tetragonal hafnium titanium iridium boride HfTiIr₆B [P4/nmm] was studied in r2SCAN meta-GGA, where its density equals 18.22 g/cm³, its energy above competing phases equals 2 meV/atom, its cohesive energy equals 7.50 eV/atom and its states at Fermi level equals 0.35 per eV per atom.
orthorhombic silver cadmium gallium selenide AgCdGaSe₃ [C222₁] was studied in r2SCAN meta-GGA, where its density equals 5.58 g/cm³, its energy above competing phases equals 6 meV/atom and its cohesive energy equals 3.00 eV/atom.
Within r2SCAN meta-GGA, Na3Tl2Pb2F9 [C2/m] is found to have a formation energy of -2.5 eV per atom.
Within r2SCAN meta-GGA, triclinic potassium copper cobalt oxide K₃CuCoO₄ [P1̄] is found to have a theoretical least direct gap of 1.13 eV.